DFT results

With HSE06, we obtain for the (Mn_Ga + Al_Ga) complex in GaN (charge +1, spin 3/2, about C1 symmetry, nucleus: Mn with 4 N at 1.87 to 1.93 Å, part of the defect and with the most spin) (remark: transition-metal guests' couplings missed their lab check; the orbital term is left out, and may be large) an isotropic ⁵⁵Mn hyperfine coupling a of -85.9 MHz and an axial ⁵⁵Mn hyperfine coupling b (A∥ = a + 2b) of -27.2 MHz.